Simulation summary

1. pristine Ag(111), surface Ag atom (bonded to 12 Ag; 2.3 Å below the surface's top heavy atom; one of 16 alike): r2SCAN ΔSCF on r2SCAN+rVV10 geometries BE(Ag 3d5/2) relative to the Fermi edge with single-line experimental calibration 368.39 eV, ΔBE(Ag 3d5/2) vs. the substrate peak 0.07 eV, initial-state Ag 3d5/2 chemical shift referenced to the substrate signal 0.01 eV, screening component of the substrate-referenced silver 3d5/2 binding-energy shift 0.06 eV